Calculated properties

HSE06 on r²SCAN geometries run on amorphous In-Zn oxide (In:Zn = 5:1), In atom (bonded to 5 O; to 6 O without the defect; 3.11 Å from the defect) at interstitial H (charge -1; as a hydroxyl; nearest metals Zn at 2.5 Å, In at 2.7 Å, In at 2.9 Å, In at 2.9 Å and In at 3.1 Å) (remark: such values missed their lab check, which had only other elements; a learned potential made the glass; it may ionize in a larger cell; metals trap two of the electrons, and in HSE06 such forms are almost never as stable as charge +1; includes a lasting rearrangement of the glass) finished: QCC C_Q for In-115 = -275 MHz
DFT-r2SCAN run on amorphous InGaZnO4 generated with a cooling rate of 3 K/ps, In atom (neighbours O at 2.04, 2.14, 2.28, 2.41 and 2.58 Å; H at 1.78 Å; nearest metal In at 3.14 Å; 1.78 Å from the defect) at an O vacancy with one H 3.6 Å away (charge -1; as H on metal; the missing O was bonded to 2 In and 1 Zn; the metals nearest to the vacant site are Zn at 1.4 Å, Ga at 1.5 Å, In at 2.4 Å, Zn at 2.9 Å and Zn at 3.5 Å) (remark: such values missed their lab check, which had only other elements; a learned potential made the glass; metals trap two of the electrons, and in HSE06 such forms are almost never as stable as charge +1) finished: QCC C_Q for In-115 = -326 MHz, η (EFG) = 0.81
HSE06 on r²SCAN geometries run on amorphous multicomponent oxide with In, Ga and Zn cations in a mole ratio of 3:2:1, In atom (bonded to 6 O at 2.07 to 2.54 Å), defect-free, quenched sample 4 (remark: such values missed their lab check, which had only other elements; a learned potential made the glass) finished: QCC C_Q for In-115 = -196 MHz
HSE06 on r²SCAN geometries run on amorphous multicomponent oxide with In, Ga and Zn cations in a mole ratio of 10:1:1, In atom (bonded to 6 O; 2.37 Å from the defect) at interstitial H (charge -1; as a hydroxyl; nearest metals In at 2.4 Å, In at 2.5 Å, In at 2.7 Å, In at 2.9 Å and Ga at 3.2 Å) (remark: such values missed their lab check, which had only other elements; a learned potential made the glass; it may ionize in a larger cell; metals trap two of the electrons, and in HSE06 such forms are almost never as stable as charge +1; includes a lasting rearrangement of the glass) finished: QCC C_Q for In-115 = -122 MHz
DFT-r2SCAN run on amorphous In-Ga oxide (In:Ga = 1:2), In atom (bonded to 6 O; 3.89 Å from the defect) at interstitial H (charge -1; as a hydroxyl; nearest metals Ga at 2.3 Å, Ga at 2.5 Å, Ga at 2.5 Å, Ga at 2.6 Å and In at 3.0 Å) (remark: such values missed their lab check, which had only other elements; a learned potential made the glass; metals trap two of the electrons, and in HSE06 such forms are almost never as stable as charge +1; includes a lasting rearrangement of the glass) finished: QCC C_Q for In-115 = -212 MHz, η (EFG) = 0.63
DFT-r2SCAN run on In-Ga-O in the amorphous phase (In:Ga at. ratio 1:5), In atom (bonded to 5 O; to 6 O without the defect; 3.62 Å from the defect) at an O vacancy holding one H (charge -1; as H on metal; the missing O was bonded to 1 In and 2 Ga; nearest metals Ga at 1.3 Å, Ga at 2.0 Å, In at 2.2 Å, Ga at 3.5 Å and Ga at 3.6 Å) (remark: such values missed their lab check, which had only other elements; a learned potential made the glass; metals trap two of the electrons, and in HSE06 such forms are almost never as stable as charge +1) finished: QCC C_Q for In-115 = -225 MHz, η (EFG) = 0.81
HSE06 on r²SCAN geometries run on amorphous multicomponent oxide with In, Ga and Zn cations in a mole ratio of 2:3:1, In atom (bonded to 5 O at 2.09 to 2.23 Å), defect-free, quenched sample 7 (remark: such values missed their lab check, which had only other elements; a learned potential made the glass) finished: QCC C_Q for In-115 = 287 MHz
LAK on r²SCAN geometries run on amorphous multicomponent oxide with In, Ga and Zn cations in a mole ratio of 3:1:1, In atom (bonded to 6 O; 3.50 Å from the defect) at an O vacancy (charge 0; the missing O was bonded to 1 In and 2 Ga; nearest metals In at 1.4 Å, Ga at 1.8 Å, Ga at 2.3 Å, In at 3.5 Å and In at 3.5 Å) (remark: such values missed their lab check, which had only other elements; a learned potential made the glass; it may ionize in a larger cell) finished: QCC C_Q for In-115 = -240 MHz
LAK on r²SCAN geometries run on amorphous multicomponent oxide with In, Ga and Zn cations in a mole ratio of 1:1:4, In atom (bonded to 5 O; to 6 O without the defect; 3.07 Å from the defect) at an O vacancy (charge 0; the missing O was bonded to 2 In and 2 Zn; nearest metals In at 1.5 Å, Zn at 1.8 Å, Zn at 2.2 Å, Ga at 3.0 Å and In at 3.1 Å) (remark: such values missed their lab check, which had only other elements; a learned potential made the glass) finished: QCC C_Q for In-115 = 218 MHz
DFT-r2SCAN run on amorphous In-Zn oxide (In:Zn = 2:1), In atom (bonded to 5 O; 3.37 Å from the defect) at an O vacancy holding one H (charge -1; as H on metal; the missing O was bonded to 3 In; nearest metals In at 1.7 Å, In at 1.9 Å, In at 2.2 Å, In at 3.3 Å and In at 3.7 Å) (remark: such values missed their lab check, which had only other elements; a learned potential made the glass; it may ionize in a larger cell; metals trap two of the electrons, and in HSE06 such forms are almost never as stable as charge +1; the sign means little, as η is near 1) finished: QCC C_Q for In-115 = -214 MHz, η (EFG) = 0.92
HSE06 on r²SCAN geometries run on amorphous In-Ga-Zn oxide (In:Ga:Zn = 2:1:3), In atom (bonded to 6 O at 2.10 to 2.37 Å), defect-free, quenched sample 3 (remark: such values missed their lab check, which had only other elements; a learned potential made the glass; the sign means little, as η is near 1) finished: QCC C_Q for In-115 = 198 MHz
HSE06 on r²SCAN geometries run on In-Ga-O in the amorphous phase (In:Ga at. ratio 2:1), In atom (bonded to 5 O; 2.69 Å from the defect) at an O vacancy holding two H (charge +2; as one H on metal and a hydroxyl; the missing O was bonded to 4 In; nearest metals In at 2.1 Å, In at 2.2 Å, In at 2.5 Å, In at 2.6 Å and Ga at 3.6 Å) (remark: such values missed their lab check, which had only other elements; a learned potential made the glass) finished: QCC C_Q for In-115 = -175 MHz
HSE06 on r²SCAN geometries run on In-Ga-O in the amorphous phase (In:Ga at. ratio 3:1), In atom (bonded to 6 O; to 7 O without the defect; 2.58 Å from the defect) at interstitial H (charge +1; as a hydroxyl; nearest metals Ga at 2.5 Å, In at 2.5 Å, In at 2.6 Å, In at 2.6 Å and In at 3.1 Å) (remark: such values missed their lab check, which had only other elements; a learned potential made the glass) finished: QCC C_Q for In-115 = 182 MHz
LAK on r²SCAN geometries run on amorphous In-Ga-Zn oxide (In:Ga:Zn = 2:1:1), In atom (neighbours O at 2.06, 2.09, 2.14, 2.16 and 2.40 Å; nearest metal Zn at 3.26 Å; 3.02 Å from the defect) at interstitial H (charge +1; as a hydroxyl; nearest metals Zn at 2.6 Å, In at 2.7 Å, In at 3.0 Å, In at 3.0 Å and In at 3.0 Å) (remark: such values missed their lab check, which had only other elements; a learned potential made the glass; includes a lasting rearrangement of the glass) finished: QCC C_Q for In-115 = 168 MHz, η (EFG) = 0.35
HSE06 on r²SCAN geometries run on In-Ga-O in the amorphous phase (In:Ga at. ratio 1:1), In atom (bonded to 5 O; to 6 O without the defect; 2.45 Å from the defect) at an O vacancy (charge +2; the missing O was bonded to 2 In and 2 Ga; nearest metals Ga at 2.0 Å, Ga at 2.1 Å, In at 2.4 Å, In at 2.5 Å and Ga at 3.2 Å) (remark: such values missed their lab check, which had only other elements; a learned potential made the glass) finished: QCC C_Q for In-115 = -266 MHz
HSE06 on r²SCAN geometries run on amorphous-phase In2O3, In atom (bonded to 6 O at 2.13 to 2.27 Å), defect-free, quenched sample 5 (remark: such values missed their lab check, which had only other elements; a learned potential made the glass) finished: QCC C_Q for In-115 = 158 MHz